{"compound": "Rb2ThBr4Cl2", "space_group": "C2/m, #12", "method": "r2SCAN+rVV10", "volume [Å³/atom]": 35}
{"compound": "lanthanum bismuth oxide LaBiO3", "space_group": "Pnma, #62", "method": "DFT-r2SCAN", "formation energy [eV/atom]": -2.5}
{"compound": "Sr-Mg-Ga compound Sr3MgGa", "space_group": "Cmcm, #63", "method": "DFT-r2SCAN", "unscreened plasma energy of free electrons [eV]": 2.38, "lowest plasmon [eV]": 9.53, "plasmonic quality −ε1/ε2 at 633 nm": 0.88, "sunlight absorbed by an opaque piece [%]": 36, "daylight through a 10 nm film [%]": 43, "width of hyperbolic range [eV]": 0.00}
{"compound": "BaLaAgSeS2", "space_group": "Cmcm, #63", "method": "r2SCAN+rVV10", "electron mass (along a) [m_e]": 0.54, "electron mass (along c) [m_e]": 1.2, "electron mass (along b) [m_e]": 1.5}
{"compound": "Nb-V-Ir compound Nb2V3Ir", "space_group": "P63/mmc, #194", "method": "DFT-r2SCAN", "elastic constant (C11) [GPa]": 339, "elastic constant (C12) [GPa]": 161, "elastic constant (C13) [GPa]": 166, "elastic constant (C33) [GPa]": 402, "elastic constant (C44) [GPa]": 88.6}
{"compound": "Sc-Zr compound Sc4Zr", "space_group": "Cmmm, #65", "method": "DFT-r2SCAN", "resistivity times mean free path along worst axis [×10⁻¹⁶ Ω m²]": 45.0}
{"compound": "CsTe2O6", "space_group": "Fd-3m, #227", "method": "DFT-r2SCAN", "plasma frequency [eV]": 1.45, "rms Fermi velocity [×10⁵ m/s]": 6.24, "resistivity times mean free path [×10⁻¹⁶ Ω m²]": 155}
{"compound": "Ca-Cu-Ag compound CaCu10Ag", "space_group": "Pmmm, #47", "method": "DFT-r2SCAN", "electrons per atom (filled shells, Cu 3d)": 9.8, "band centre from the Fermi level (filled shells, Cu 3d) [eV]": -2.98, "electrons per atom (filled shells, Ag 4d)": 9.9, "band centre from the Fermi level (filled shells, Ag 4d) [eV]": -4.55}